| Formula | Space group | Case | Functional | Remark | Result |
|---|---|---|---|---|---|
| InGaSSe2 | Cc | -1% biaxial strain in the (010) plane | GGA-PBEsol | - | frequency of the lowest Γ-point optical mode (negative values denote imaginary frequencies) 46.20 cm-1 |
| dehydroxylated pyrophyllite (Al2Si4O11) | P-1 | +1.5% biaxial strain in the (001) plane | r2SCAN+D3(BJ) | - | frequency of the lowest Γ-point optical mode (negative values denote imaginary frequencies) 94.00 cm-1 |
| HfCu | P4/nmm | on the lattice of HfPd | MACE-MPA-0 (machine-learned potential) | - | frequency of the lowest Γ-point optical mode (negative values denote imaginary frequencies) 86.84 cm-1 |
| As2AuLi | C2/m | - | GGA-PBEsol | - | frequency of the lowest Γ-point optical mode (negative values denote imaginary frequencies) 61.83 cm-1 |
| Ag2C4KN4Na | P2/m | at 4 GPa | PET-OMat-S (machine-learned potential) | - | frequency of the lowest Γ-point optical mode (negative values denote imaginary frequencies) 26.57 cm-1 |
| CsN2P | Fd-3m | - | HSE06 | - | frequency of the lowest Γ-point optical mode (negative values denote imaginary frequencies) 148.0 cm-1 |
| GeN8Si3Zn4 | P1 | at 6 GPa | r²SCAN | - | frequency of the lowest Γ-point optical mode (negative values denote imaginary frequencies) 142.0 cm-1; one-third of the trace of the high-frequency dielectric tensor 4.891; directionally averaged long-wavelength refractive index 2.212 |
| FeAsTe | P21/c | -3% uniaxial strain along [010], other dimensions held | GGA-PBEsol | - | frequency of the lowest Γ-point optical mode (negative values denote imaginary frequencies) 101.2 cm-1 |
| Al2PdSrZn | I4mm | - | PET-OMat-S (machine-learned potential) | - | frequency of the lowest Γ-point optical mode (negative values denote imaginary frequencies) 99.12 cm-1 |
| AgAuNa2S2 | P-6m2 | - | r²SCAN | - | frequency of the lowest Γ-point optical mode (negative values denote imaginary frequencies) 36.51 cm-1 |
| Te4Ti3 | R-3m | - | r2SCAN+rVV10 | - | frequency of the lowest Γ-point optical mode (negative values denote imaginary frequencies) 39.14 cm-1 |
| Ca2MgS3 | P-3m1 | - | vdW-DF3-opt2 | - | frequency of the lowest Γ-point optical mode (negative values denote imaginary frequencies) 129.0 cm-1 |
| Ga3Al2P3Sb2 | Imm2 | -2% biaxial strain in the (001) plane | GGA-PBEsol | - | frequency of the lowest Γ-point optical mode (negative values denote imaginary frequencies) 40.85 cm-1 |
| F6FrRu | R-3 | - | HSE06 | doubtful: two programs disagree under PBEsol | frequency of the lowest Γ-point optical mode (negative values denote imaginary frequencies) 20.52 cm-1 |
| As3In7Sb4 | R3m | - | PET-MAD-S 1.6+D3(BJ) (machine-learned potential) | - | frequency of the lowest Γ-point optical mode (negative values denote imaginary frequencies) 21.65 cm-1; directionally averaged lattice thermal conductivity κ_L at room temperature 9.646 W/(m·K); lattice thermal conductivity perpendicular to the c axis at room temperature 9.962 W/(m·K); κ_L along the c axis at room temperature 9.014 W/(m·K); isotropic average of the lattice thermal conductivity tensor at room temperature in the absence of isotopic disorder 9.679 W/(m·K) |
| D022 Al3Ta | - | -1.5% biaxial strain in the (100) plane | GGA-PBEsol | - | frequency of the lowest Γ-point optical mode (negative values denote imaginary frequencies) 170.0 cm-1 |
| NiSi2 | Fm-3m | - | GGA-PBEsol | - | frequency of the lowest Γ-point optical mode (negative values denote imaginary frequencies) 310.4 cm-1 |
| CaPd2PSb | I4mm | - | MACE-MPA-0 (machine-learned potential) | - | frequency of the lowest Γ-point optical mode (negative values denote imaginary frequencies) 16.04 cm-1 |
| Nb2Ni4Al3Ge3 | I4/mmm | at 20 GPa | r²SCAN | - | frequency of the lowest Γ-point optical mode (negative values denote imaginary frequencies) 113.7 cm-1 |
| BS3Sc4 | Cmmm | - | PET-MAD-S 1.6 (machine-learned potential) | - | frequency of the lowest Γ-point optical mode (negative values denote imaginary frequencies) 155.8 cm-1 |
| MgY2HfO6 | R-3 | - | r²SCAN | - | frequency of the lowest Γ-point optical mode (negative values denote imaginary frequencies) 119.4 cm-1 |
| CsRb2Au3P2 | R-3m | - | GGA-PBEsol | - | frequency of the lowest Γ-point optical mode (negative values denote imaginary frequencies) 39.75 cm-1 |
| Ag2GeHgTe4 | I-4 | -1.5% biaxial strain in the (001) plane | GGA-PBEsol | - | frequency of the lowest Γ-point optical mode (negative values denote imaginary frequencies) 23.38 cm-1 |
| Cd4MgS2Se3 | Imm2 | +3% biaxial strain in the (001) plane | r²SCAN | - | frequency of the lowest Γ-point optical mode (negative values denote imaginary frequencies) 38.90 cm-1; one-third of the trace of the high-frequency dielectric tensor 5.673; directionally averaged long-wavelength refractive index 2.382 |